DFT results

compound & case & functional & remark & barrier height ΔE‡ above the adsorbed pre-reaction complex [eV] & energy of the transition state with respect to the infinitely separated reactants [eV] & E$_a$,rev [eV] & overall barrier height (largest energy of any state relative to any preceding state) [eV] \\
\hline
a-SiO$_2$ surface with OH coverage of 4.1 nm⁻² & etch step (*O)2SiF2 + H(g) → (*O)SiHF2 + *O• (H• breaking the Si-O back bond, from the Si side; once the site has reacted with 1 HF), Si–F = 1.57/1.58 Å and Si–O = 1.60/1.61 Å for one Si of the site before scission of its 1.61 Å bond, 1.45 nm² supercell & HSE06-D3(BJ)//r2SCAN+rVV10 with a ωB97M-V cluster correction & r2SCAN+rVV10 missed its lab check on barriers; a lower path may exist; one patch of a glass that a learned potential made; one site of one small amorphous model; semilocal DFT tends to lower or remove radicals' barriers; the saddle may be that of another motion; the surface is metastable, as it has a lower form & 2.83 & 2.80 & 0.92 & 2.83 \\